[DFT-r2SCAN] Co-Rh-Pt compound CoRhPt [I4mm, no. 107]: absorption of a small sphere in water (400 to 700 nm) = 11 μm²/μm³, absorption of a small sphere in water (700 to 1350 nm) = 2.4 μm²/μm³
[DFT-r2SCAN] Sc2ZnGa3 [P3m1]: absorption of a small sphere in water (400 to 700 nm) = 12 μm²/μm³, absorption of a small sphere in water (700 to 1350 nm) = 3.6 μm²/μm³
[DFT-r2SCAN] Ir-Pd-Zn-Al compound IrPdZnAl [P4mm, no. 99]: absorption of a small sphere in water (400 to 700 nm) = 20 μm²/μm³, absorption of a small sphere in water (700 to 1350 nm) = 6.8 μm²/μm³
[DFT-r2SCAN] barium lead nitride Ba9Pb3N2 [P-3m1, no. 164]: absorption of a small sphere in water (400 to 700 nm) = 16 μm²/μm³, absorption of a small sphere in water (700 to 1350 nm) = 4.5 μm²/μm³
[DFT-r2SCAN] PdAg4Au2 [Cmmm]: absorption of a small sphere in water (400 to 700 nm) = 30 μm²/μm³, absorption of a small sphere in water (700 to 1350 nm) = 3.7 μm²/μm³
[DFT-r2SCAN] Ca-La-Pd-Zn compound CaLaPdZn [F-43m, no. 216]: absorption of a small sphere in water (400 to 700 nm) = 25 μm²/μm³, absorption of a small sphere in water (700 to 1350 nm) = 11 μm²/μm³
[DFT-r2SCAN] Ru3AlGe2 [P4/mmm]: absorption of a small sphere in water (400 to 700 nm) = 11 μm²/μm³, absorption of a small sphere in water (700 to 1350 nm) = 12 μm²/μm³
[DFT-r2SCAN] hafnium nitride Hf2N [P-3m1, no. 164]: absorption of a small sphere in water (400 to 700 nm) = 16 μm²/μm³, absorption of a small sphere in water (700 to 1350 nm) = 7.7 μm²/μm³